r²SCAN gives Cd1 S3 Te2 Zn4 (space group R3m) a mean atomic volume of 24.2 Å^3/atom.